{"compound": "Cs2HgAsI6", "space_group": "Fm-3m", "method": "r2SCAN+rVV10", "unscreened plasma frequency along a [eV]": 2.73, "intraband plasma frequency for b-axis polarisation [eV]": 2.73, "Drude plasma frequency for E ∥ c [eV]": 2.73, "maximum plasma frequency over all directions [eV]": 2.73}
{"compound": "YAuO2", "space_group": "P63/mmc", "method": "r²SCAN", "phonon thermal conductivity κ_ph in the direction where it is highest, from the Boltzmann equation with r2SCAN at 300 K [W/m-K]": 9.05, "increase in κ_L from natural abundance to isotopically pure at 300 K in r2SCAN [%]": 0.04}